Crystal & Space group & Functional & Result & lab value \\
\hline
PdBa₃O₄ & Pmmm & DFT-r2SCAN & density 6.54 g/cm³; energy above competing phases 0 meV/atom; cohesive energy 5.03 eV/atom & - \\
SrO & P6₃/mmc & DFT-r2SCAN & density 5.02 g/cm³; energy above competing phases 25 meV/atom; cohesive energy 5.27 eV/atom & SrO (Fm-3m): density = 4.9 g/cm³, cohesive energy = 240 kcal/mol \\
Cu₂ZrAs₂ & P6₃/mmc & r²SCAN+rVV10 & density 7.19 g/cm³; energy above competing phases 83 meV/atom; cohesive energy 4.58 eV/atom; states at Fermi level 0.29 per eV per atom & - \\
HfF4 & R3m & r²SCAN+rVV10 & density 6.88 g/cm³; energy above competing phases 72 meV/atom; cohesive energy 6.09 eV/atom & HfF4 (C2/c): cohesive energy = 5.97 eV per atom (heats of formation); HfF4 (monoclinic, C2/c): density = 7.13 g/cm³ \\
W₈Cr₇BeSr₁₆O₄₈ & I4/m & r²SCAN+U & density 6.93 g/cm³; energy above competing phases 33 meV/atom & - \\
CaY2PN4F & I4/mcm & DFT-r2SCAN & density 4.94 g/cm³; cohesive energy 5.71 eV/atom & - \\
Pd₂Mg₃Te₇ & P3̄m1 & r²SCAN+rVV10 & density 6.46 g/cm³; energy above competing phases 116 meV/atom; cohesive energy 3.23 eV/atom; states at Fermi level 0.48 per eV per atom & - \\
InCuSe₂ & Pbam & r²SCAN+rVV10 & density 5.75 g/cm³; energy above competing phases 17 meV/atom; cohesive energy 3.57 eV/atom & InCuSe2 (I-42d): cohesive energy = 3.239 eV per atom (mass spectrometry); InCuSe2 (chalcopyrite, I-42d): density = 5.77 g/cm³ \\
PtScP & P6₃mc & DFT-r2SCAN & density 8.85 g/cm³; cohesive energy 5.69 eV/atom; states at Fermi level 0.37 per eV per atom & - \\
2H-LaBr₂ & - & r²SCAN+D4 & density 4.80 g/cm³; energy above competing phases 10 meV/atom & - \\
ZnRuNi₆ & P4/mmm & DFT-r2SCAN & density 9.54 g/cm³; energy above competing phases 34 meV/atom; cohesive energy 4.49 eV/atom; states at Fermi level 0.60 per eV per atom & - \\
Pb₂Zr₃C₂ & R3̄m & DFT-r2SCAN & density 8.89 g/cm³; cohesive energy 6.11 eV/atom; states at Fermi level 0.302 per eV per atom & - \\
γ-Sn₃N₄ & - & DFT-r2SCAN & density 7.41 g/cm³; cohesive energy 4.02 eV/atom & density = 7.42 g/cm³ (γ, spinel) \\
Ti₈LaCa₆LiO₂₄ & Pm & DFT-r2SCAN & density 4.25 g/cm³; cohesive energy 6.51 eV/atom & - \\
TiBiSbO₆ & P312 & r²SCAN+rVV10 & density 6.75 g/cm³; energy above competing phases 34 meV/atom; cohesive energy 5.16 eV/atom & - \\
AlY₇GeSi₇O₂₈ & P1 & PBE0 & density 4.11 g/cm³; energy above competing phases 47 meV/atom & - \\
LiHf2N3 & P-3m1 & DFT-r2SCAN & density 9.73 g/cm³; energy above competing phases 56 meV/atom; cohesive energy 6.50 eV/atom & - \\
Zr₄Sc₃RbB₁₂O₂ & P6̄m2 & DFT-r2SCAN & density 5.12 g/cm³; energy above competing phases 111 meV/atom; cohesive energy 6.52 eV/atom; states at Fermi level 0.20 per eV per atom & - \\
W₈La₃BaSi₈C₄ & P4/mmm & DFT-r2SCAN & density 9.56 g/cm³; energy above competing phases 48 meV/atom; cohesive energy 6.40 eV/atom; states at Fermi level 0.37 per eV per atom & - \\
SnHf₄Rb₄O₁₂ & P3̄m1 & DFT-r2SCAN & density 7.47 g/cm³; energy above competing phases 16 meV/atom & - \\
Ga₆ZnON₆ & P6₃ & DFT-r2SCAN & density 6.04 g/cm³; energy above competing phases 22 meV/atom; cohesive energy 4.35 eV/atom & - \\
MgCdS2 & P-4m2 & DFT-r2SCAN & density 3.49 g/cm³; energy above competing phases 16 meV/atom; cohesive energy 3.39 eV/atom & - \\
Mo₂RuIn₁₇SbO₃₆ & P1 & DFT-r2SCAN & density 7.05 g/cm³; energy above competing phases 45 meV/atom; cohesive energy 4.66 eV/atom & - \\
InRu₂Sc₂ & P4/mbm & DFT-r2SCAN & density 7.48 g/cm³; energy above competing phases 128 meV/atom; cohesive energy 5.02 eV/atom; states at Fermi level 0.53 per eV per atom & - \\